Simulation summary

BaAu2Sn2 (P4/nmm), r2SCAN structure by HSE06 -> mean Fermi velocity 8.81 ×10⁵ m/s
B2 ZrRu, crystal structure from r2SCAN by PBEsol -> mean Fermi velocity 7.76 ×10⁵ m/s
hexagonal Li2Sb (P-62c), crystal structure from r2SCAN by HSE06 (remark: this method found a gap on its coarse mesh, which may be false) -> mean Fermi velocity 10.5 ×10⁵ m/s
hexagonal HfRhSn (P-62c), crystal structure from r2SCAN by r2SCAN + SOC -> mean Fermi velocity 2.73 ×10⁵ m/s
cubic LiAg2Al (Fm-3m), crystal structure from r2SCAN by r2SCAN + SOC -> mean Fermi velocity 13.0 ×10⁵ m/s
hexagonal YNi2Al3 (P6/mmm), crystal structure from r2SCAN by HSE06 -> mean Fermi velocity 6.86 ×10⁵ m/s
cubic LuB12 (Fm-3m), crystal structure from r2SCAN by PBEsol -> mean Fermi velocity 10.6 ×10⁵ m/s
orthorhombic BaNi2P4, r2SCAN-optimized geometry with lattice parameters a < b < c by r2SCAN + SOC -> mean Fermi velocity 5.73 ×10⁵ m/s
tetragonal SrAuSi3 (I4mm), crystal structure from r2SCAN by r²SCAN -> mean Fermi velocity 9.79 ×10⁵ m/s
orthorhombic Mo2C, r2SCAN-relaxed structure, a < c < b by PBEsol -> mean Fermi velocity 4.46 ×10⁵ m/s
tetragonal Mo2B (I4/mcm), crystal structure from r2SCAN by r2SCAN + SOC (remark: the lattice has imaginary phonons at 295 K in one or more functionals) -> mean Fermi velocity 5.18 ×10⁵ m/s
SrIn (Fdd2), r2SCAN structure, axes c < a < b by r²SCAN (remark: its Fermi surface is small, so slight doping could change this greatly) -> mean Fermi velocity 2.70 ×10⁵ m/s